Computed values

Q: What does GGA-PBEsol give for DyCr₂Si₂C (P4/mmm)?
A: The mass per unit volume is 7.00 g/cm^3 and the total density of states (TDOS) at EF is 0.78 per eV per atom.

Task: estimate the optB86b-vdW result for PdSe₆I₂ (P-1).
Answer: mass per unit volume 5.49 g/cm^3 and formation energy ΔEcp relative to the most competing phases 31 meV atom⁻¹

Task: estimate the r2SCAN+rVV10 result for InGaSeS₂ (R3m).
Answer: mass per unit volume 4.72 g/cm^3, formation energy ΔEcp relative to the most competing phases 40 meV atom⁻¹ and cohesive energy per atom 3.64 eV per atom

Task: estimate the r²SCAN result for Sc₄GeS₂ (Cmcm).
Answer: mass per unit volume 3.87 g/cm^3, formation energy ΔEcp relative to the most competing phases 27 meV atom⁻¹, cohesive energy per atom 5.24 eV per atom and total density of states (TDOS) at EF 0.65 per eV per atom

Q: What does rev-vdW-DF2 give for gray As?
A: The mass per unit volume is 5.60 g/cm^3, the formation energy ΔEcp relative to the most competing phases is 0 meV atom⁻¹ and the total density of states (TDOS) at EF is 0.09 per eV per atom.
Measurements on it find a density of 5.727 g/cm³ (grey, 298 K).

Task: estimate the r²SCAN result for CrB4 (Pnnm).
Answer: mass per unit volume 4.34 g/cm^3, formation energy ΔEcp relative to the most competing phases -61 meV atom⁻¹, cohesive energy per atom 5.92 eV per atom and total density of states (TDOS) at EF 0.07 per eV per atom
In the lab, it shows a density of 4.25 g/cm³ (orthorhombic).

Task: estimate the r2SCAN+rVV10 result for Ag₂CdBr₄ (Cmmm).
Answer: mass per unit volume 5.80 g/cm^3, formation energy ΔEcp relative to the most competing phases 5 meV atom⁻¹ and cohesive energy per atom 2.64 eV per atom

Task: estimate the r2SCAN+rVV10 result for chalcopyrite CdSnP2 (I-42d).
Answer: mass per unit volume 4.83 g/cm^3, formation energy ΔEcp relative to the most competing phases -31 meV atom⁻¹ and cohesive energy per atom 3.13 eV per atom
When it is measured, the density is 4.86 g/cm³ (chalcopyrite, from lattice constants).